cubic Be16Co3Fe4V in P-43m by r²SCAN -> elastic shear modulus 152 GPa, elastic modulus 341 GPa
CuBe3O4 in I-42m, double counting: following, bands: r2scan, kelvin: 600 by r2SCAN+DMFT at 600 K -> magnetic-ion character at the poorer band edge in DMFT, set to 0 if gapless or if a wide band determines the gap 46 %
cubic Pd5Te4 in Fm-3m by the learned potential PET-MAD, at its own relaxed structure and not DFT's -> mean atomic volume of the MLFF-optimized structure 24.15 A^3/atom, MLIP formation energy (MLIP-relaxed structures) -0.281 eV per atom, formation energy with respect to competing phases, with relaxations and energies from the same ML interatomic potential 118 meV per atom
Ti3SiO6 in P-1 by r2SCAN+U -> highest magnetic moment on any atom 1.14 μB, energy advantage of parallel spin alignment over the best alternative arrangement -77.1 meV per magnetic atom
orthorhombic WCuO3 in Cmmm by r²SCAN -> average volume per atom 13.1 A^3/atom
triclinic Ta2FeTe6 in P-1 by r2SCAN+rVV10 -> magnetic moment 0.00 μB per atom
rhombohedral AgYS2 in R-3m by r²SCAN -> theoretical density 5.05 g/cm3, signed distance to the hull of all other phases (positive above) 38 meV per atom
hexagonal Al3C2N in P-6m2 by r²SCAN -> magnetic moment 0.00 μB per atom
monoclinic Rh2SrGe4 in P21/c by r²SCAN -> ΔEf -0.56 eV per atom
orthorhombic Ir2O3 in Pmn21 by r²SCAN -> theoretical density 12.89 g/cm3, signed distance to the hull of all other phases (positive above) 81 meV per atom, cohesive energy Ec 5.33 eV per atom, electronic DOS g(EF) 0.56 per eV per atom
ThCo2Si2 in I4/mmm, double counting: fixed, bands: r2scan, kelvin: 600 by r2SCAN+DMFT at 600 K with a fixed double counting -> magnetic-ion character at the poorer band edge in DMFT, set to 0 if gapless or if a wide band determines the gap 0.00 %
monoclinic CuWO6N in P21 by r2SCAN+rVV10 -> average volume per atom 13.0 A^3/atom
tetragonal MgCN2 in I-42d by DD-RSH-CAM -> offset of the lowest direct gap above the band gap calculated with DD-RSH-CAM 0.29 eV
LaCoO3 in R-3c by r2SCAN+U (remark: not an altermagnet) -> current spin polarization along the optimal direction 0.00 %, largest altermagnetic band splitting 0.00 eV, average altermagnetic (AM) splitting of opposite-spin bands 0.000 eV
monoclinic GaPd7Mn13 in C2 by r²SCAN -> ΔEf -0.38 eV per atom
triclinic CoSO4F in P-1 by r2SCAN+U+rVV10 -> theoretical density 3.56 g/cm3, signed distance to the hull of all other phases (positive above) 35 meV per atom
monoclinic Al5Mn8V11 in C2/m by r²SCAN -> theoretical density 5.74 g/cm3, electronic DOS g(EF) 0.57 per eV per atom
rhombohedral Ti2CuN3 in R-3m by r²SCAN -> theoretical density 5.16 g/cm3, cohesive energy Ec 5.86 eV per atom
MnCu2 in Cmme, (132) surface by r²SCAN -> work function Φ 4.60 eV
Ti3Mn3FePd9 in P-3m1 by r²SCAN -> bulk modulus K 162 GPa
trigonal Ni3Cu2S4 in P-3m1 by r2SCAN+rVV10 -> highest magnetic moment on any atom 1.30 μB, Js 0.00 T
orthorhombic AlLi5S4 in Pnma by r²SCAN -> average volume per atom 17.8 A^3/atom
KSrTiRuO6 in F-43m by r²SCAN -> average volume per atom 11.9 A^3/atom
cubic CuTlF6 in Fm-3m, transition: Néel by HSE06 fit to orders -> T_N^MF (HSE06, energy mapping) 87 K, Weiss temperature θ from exchange constants fitted to HSE06 spin-configuration energies -235 K, magnon bandwidth from HSE06 energy mapping 43 meV, magnon velocity from HSE06 energy mapping 26.1 km s⁻¹